Calculated properties

GaCaBa (space group No. 129) was studied in r2SCAN+SOC, where its density of electronic states g(E) within roughly 0.2 eV on either side of the Fermi level equals 0.635 states/eV per atom.
SnHfS3Se (space group No. 6) (at the lattice parameters of TiSnS3Se) was studied in HISS, where its computed direct gap E_g,dir equals 1.940 eV.